First-principles data

monoanion [CrO2F3]⁻ in water solution, trigonal bipyramidal, singlet
functional: ωB97M-V/SMD//B3LYP-D4 with no outer waters
Cr charge in Knizia's intrinsic atomic orbital scheme: 1.59 e
mean q_IAO per F ligand: -0.59 e
mean IAO partial charge per oxo oxygen: -0.41 e

aqueous [Cr(C3H4N2)(H2O)5]³⁺ ion, octahedral, quartet, ligand bound by 1 ring N, protonated at ring N; ligand, in any protonation state: imidazole
functional: ωB97M-V/SMD//B3LYP-D4 with no outer waters
Cr charge in Knizia's intrinsic atomic orbital scheme: 1.59 e
intrinsic atomic orbital charge on the imidazole ligand: 0.33 e
average intrinsic atomic orbital (IAO) charge per coordinated water molecule: 0.22 e
maximum hydrogen IAO charge: 0.455 e
spin population at the Cr center: 2.96

CrO3Cl2²⁻ ion in water solution, trigonal bipyramidal, singlet
functional: ωB97M-V/SMD//B3LYP-D4 with no outer waters
Cr charge in Knizia's intrinsic atomic orbital scheme: 1.31 e
mean q_IAO per Cl ligand: -0.69 e
mean IAO partial charge per oxo oxygen: -0.65 e

[CrF6]3- in aqueous media, octahedral, quartet
functional: ωB97M-V/SMD//B3LYP-D4 with no outer waters
Cr charge in Knizia's intrinsic atomic orbital scheme: 1.64 e
mean q_IAO per F ligand: -0.77 e
spin population at the Cr center: 2.83

CrO3F2²⁻ ion in water solution, trigonal bipyramidal, singlet
functional: ωB97M-V/SMD//B3LYP-D4 with no outer waters
Cr charge in Knizia's intrinsic atomic orbital scheme: 1.49 e
mean q_IAO per F ligand: -0.73 e
mean IAO partial charge per oxo oxygen: -0.68 e

aqueous [CrCl5(H2O)]²⁻, octahedral, quartet
functional: ωB97M-V/SMD//B3LYP-D4 with no outer waters
Cr charge in Knizia's intrinsic atomic orbital scheme: 1.21 e
mean q_IAO per Cl ligand: -0.67 e
aqua ligand charge (IAO): 0.12 e
maximum hydrogen IAO charge: 0.420 e
spin population at the Cr center: 3.01

monoanion [CrF3(H2O)]⁻ in water solution, square planar, quintet
functional: ωB97M-V/SMD//B3LYP-D4 with no outer waters
Cr charge in Knizia's intrinsic atomic orbital scheme: 1.25 e
mean q_IAO per F ligand: -0.79 e
aqua ligand charge (IAO): 0.12 e
maximum hydrogen IAO charge: 0.433 e
spin population at the Cr center: 3.88

aqueous [Cr(H2PO4)(H2O)5]²⁺, octahedral, quartet, ligand bound by 1 phosphoryl O, protonated at phosphoryl O ×2; ligand, in any protonation state: phosphate
functional: ωB97M-V/SMD//B3LYP-D4 with no outer waters
Cr charge in Knizia's intrinsic atomic orbital scheme: 1.60 e
H2PO4 ligand charge (IAO): -0.55 e
average intrinsic atomic orbital (IAO) charge per coordinated water molecule: 0.19 e
maximum hydrogen IAO charge: 0.453 e
spin population at the Cr center: 2.93

aqueous [CrO4]²⁻, tetrahedral, singlet
functional: ωB97M-V/SMD//B3LYP-D4 with no outer waters
Cr charge in Knizia's intrinsic atomic orbital scheme: 1.38 e
mean IAO partial charge per oxo oxygen: -0.84 e